At the DFT-PBEsol level, MgCd5S4Te2 (P1) shows a bulk modulus of 52 GPa.

According to DFT-HSE06, ZrNbW (Imma) has a density of states within about 0.4 eV of the Fermi level of 0.952 states/eV per atom.

According to DFT-r2SCAN, Pt2ZnGa2 (#164) has a lowest optical phonon at the zone centre (negative if imaginary) of 83.87 cm⁻¹.

At the DFT-PBEsol level, MnAuF6 (#148) shows a lowest optical phonon at the zone centre (negative if imaginary) of -37.57 cm⁻¹.

According to DFT-HSE06, Ca2Rh3Li (#166) has a calculated band gap of 0.00 eV.

According to MACE-MPA-0 (machine-learned potential), MgBe5S2Te4 (#156) has an elastic constant C44 of 14.34 GPa, a Poisson's ratio (Hill average) of 0.337, a longitudinal speed of sound in a polycrystal of 4.522 km/s, a transverse speed of sound in a polycrystal of 2.245 km/s and an elastic Debye temperature of 268.9 K.

According to DFT-PBEsol, Sr2InO3Cl (#129) (remark: without LO-TO splitting) has a highest zone-center phonon of 617 cm-1.

According to DFT (LDA), BAl3PSb3 (#160) has a formation energy of 0.18 eV/atom.

At the PET-MAD-S 1.6 (machine-learned potential) level, Ag4Al (#71) shows a formation energy of 0.00 eV/atom.

According to rev-vdW-DF2, Ti2HfZn3 (#123) (remark: doubtful: it includes the strain energy of another functional's geometry) has a formation energy of -0.20 eV/atom.

At the DFT-HSE06 level, In5NP3As (Imm2) shows a calculated band gap of 0.55 eV.

According to SevenNet-l3i5 (machine-learned potential), TaZrTi2N4 (#25) has a formation energy of -1.52 eV/atom.